Simulation summary

gamma-copper(I) iodide (F-43m, No. 216), gap: HSE06, wavelength: 193, period: 100, width: 30, height: 150 by an index that was given by hand (remark: with an index that was given by hand) → WGP ER (λ = 193 nm) 58.0 dB, transmittance of the wire-grid polariser at a wavelength of 193 nm 28 %, n_film(193 nm) 2.21, imaginary part of the film's refractive index at 193 nm 1.15
Nb2SrN4 (P2_1/c, No. 14) by Meep, on r2SCAN with the gap of HSE06 → WGP ER (λ = 193 nm) 36.6 dB, transmittance of the wire-grid polariser at a wavelength of 193 nm 27 %
AuO (P21/c), gap: own, wavelength: 193, period: 100, width: 30, height: 150 by Meep, on r2SCAN → WGP ER (λ = 193 nm) 31.6 dB, transmittance of the wire-grid polariser at a wavelength of 193 nm 27 %
Cu2LuO4 (I4_1/a, No. 88) by Meep, on r2SCAN+U with the gap of HSE06 → WGP ER (λ = 193 nm) 9.7 dB, transmittance of the wire-grid polariser at a wavelength of 193 nm 41 %
BaCa6Pd3O12 (C2) by Meep, on r2SCAN with the gap of HSE06 → WGP ER (λ = 193 nm) 47.7 dB, transmittance of the wire-grid polariser at a wavelength of 193 nm 28 %
PdMg2O4 (Cmmm, No. 65) by Meep, on r2SCAN with the gap of HSE06 → WGP ER (λ = 193 nm) 21.6 dB, transmittance of the wire-grid polariser at a wavelength of 193 nm 28 %
Zn8MgCa5O2N8 (P6_3mc, No. 186) by Meep, on r2SCAN with the gap of HSE06 → WGP ER (λ = 193 nm) 62.5 dB, transmittance of the wire-grid polariser at a wavelength of 193 nm 28 %
pyrochlore gadolinium titanate by Meep, on r2SCAN with the gap of HSE06 → WGP ER (λ = 193 nm) 24.3 dB, transmittance of the wire-grid polariser at a wavelength of 193 nm 34 %
Al3GaS6 (P1, No. 1) by Meep, on r2SCAN with the gap of HSE06 → WGP ER (λ = 193 nm) 39.3 dB, transmittance of the wire-grid polariser at a wavelength of 193 nm 16 %
Au2MgO4 (P2_1/c, No. 14) by Meep, on r2SCAN with the gap of HSE06 → WGP ER (λ = 193 nm) 40.4 dB, transmittance of the wire-grid polariser at a wavelength of 193 nm 27 %
Pt2SeS (P-4m2) by Meep, on r2SCAN with the gap of HSE06 → WGP ER (λ = 193 nm) 33.4 dB, transmittance of the wire-grid polariser at a wavelength of 193 nm 26 %
Ag3YS2Cl2 (R-3m, No. 166) by Meep, on r2SCAN with the gap of HSE06 → WGP ER (λ = 193 nm) 35.1 dB, transmittance of the wire-grid polariser at a wavelength of 193 nm 25 %
Ga2In7CdON9 (P1, No. 1) by Meep, on r2SCAN with the gap of HSE06 (remark: a lower bound) → WGP ER (λ = 193 nm) 64.4 dB
Al3Ga2SeI9 (P1, No. 1) by Meep, on r2SCAN with the gap of HSE06 → WGP ER (λ = 193 nm) 44.5 dB, transmittance of the wire-grid polariser at a wavelength of 193 nm 27 %
Al2CaC2 (P-3m1, No. 164), gap: G0W0, wavelength: 193, period: 100, width: 30, height: 150 by Meep, on r2SCAN with the gap of G0W0@r2SCAN → WGP ER (λ = 193 nm) 36.0 dB, transmittance of the wire-grid polariser at a wavelength of 193 nm 22 %
pseudolyonsite (copper(II) orthovanadate) by Meep, on r2SCAN+U with the gap of HSE06 → WGP ER (λ = 193 nm) 37.4 dB, transmittance of the wire-grid polariser at a wavelength of 193 nm 25 %
gadolinium titanium niobate (Pna2_1, No. 33) by Meep, on r2SCAN with the gap of HSE06 → WGP ER (λ = 193 nm) 33.4 dB, transmittance of the wire-grid polariser at a wavelength of 193 nm 25 %
Ni6Dy3CaP6O2 (P4mm, No. 99) by Meep, on r2SCAN → WGP ER (λ = 193 nm) 27.8 dB, transmittance of the wire-grid polariser at a wavelength of 193 nm 28 %
tetragonal lanthanum dicarbide (I4/mmm, No. 139) by Meep, on r2SCAN → WGP ER (λ = 193 nm) 33.2 dB, transmittance of the wire-grid polariser at a wavelength of 193 nm 29 %
Ag5InSn (C2/c) by Meep, on r2SCAN → WGP ER (λ = 193 nm) 6.2 dB, transmittance of the wire-grid polariser at a wavelength of 193 nm 19 %
Ge4O3Se5 (P2), gap: HSE06, wavelength: 193, period: 100, width: 30, height: 150 by an index that was given by hand (remark: with an index that was given by hand) → WGP ER (λ = 193 nm) 62.4 dB, transmittance of the wire-grid polariser at a wavelength of 193 nm 28 %, n_film(193 nm) 2.22, imaginary part of the film's refractive index at 193 nm 1.17
NaSrCaGeN3 (C2/m), gap: HSE06, wavelength: 193, period: 100, width: 30, height: 150 by Meep, on r2SCAN with the gap of HSE06 → WGP ER (λ = 193 nm) 62.6 dB, transmittance of the wire-grid polariser at a wavelength of 193 nm 28 %
yttrium oxytungstate (P2/c, No. 13), gap: HSE06, wavelength: 193, period: 100, width: 30, height: 150 by Meep, on r2SCAN with the gap of HSE06 → WGP ER (λ = 193 nm) 36.3 dB, transmittance of the wire-grid polariser at a wavelength of 193 nm 27 %
Mg2La8N9 (R-3m, No. 166) by Meep, on r2SCAN → WGP ER (λ = 193 nm) 37.3 dB, transmittance of the wire-grid polariser at a wavelength of 193 nm 26 %
copper titanate (P-1, No. 2), gap: HSE06, wavelength: 193, period: 100, width: 30, height: 150 by Meep, on r2SCAN with the gap of HSE06 → WGP ER (λ = 193 nm) 37.3 dB, transmittance of the wire-grid polariser at a wavelength of 193 nm 25 %
KTaSb2O6 (Pa-3), gap: own, wavelength: 193, period: 100, width: 30, height: 150 by Meep, on r2SCAN → WGP ER (λ = 193 nm) 20.7 dB, transmittance of the wire-grid polariser at a wavelength of 193 nm 29 %
lead metastannate (R-3, No. 148), gap: G0W0, wavelength: 193, period: 100, width: 30, height: 150 by Meep, on r2SCAN+rVV10 with the gap of G0W0@r2SCAN → WGP ER (λ = 193 nm) 44.1 dB, transmittance of the wire-grid polariser at a wavelength of 193 nm 27 %
Sb8O8BrCl3F4 (P1, No. 1), gap: G0W0, wavelength: 193, period: 100, width: 30, height: 150 by Meep, on r2SCAN+rVV10 with the gap of G0W0@r2SCAN → WGP ER (λ = 193 nm) 34.4 dB, transmittance of the wire-grid polariser at a wavelength of 193 nm 24 %
Mg2PN3 (Cmc21) by Meep, on r2SCAN with the gap of HSE06 → WGP ER (λ = 193 nm) 6.1 dB, transmittance of the wire-grid polariser at a wavelength of 193 nm 59 %
Pb2ScSbO6 (Pa-3), gap: G0W0, wavelength: 193, period: 100, width: 30, height: 150 by Meep, on r2SCAN with the gap of G0W0@r2SCAN → WGP ER (λ = 193 nm) 36.4 dB, transmittance of the wire-grid polariser at a wavelength of 193 nm 18 %
KTl2Cl3 (Cmmm) by Meep, on r2SCAN with the gap of HSE06 → WGP ER (λ = 193 nm) 22.2 dB, transmittance of the wire-grid polariser at a wavelength of 193 nm 28 %
ScY2Rb3Se3S3 (Cm, No. 8) by Meep, on r2SCAN with the gap of HSE06 → WGP ER (λ = 193 nm) 41.8 dB, transmittance of the wire-grid polariser at a wavelength of 193 nm 26 %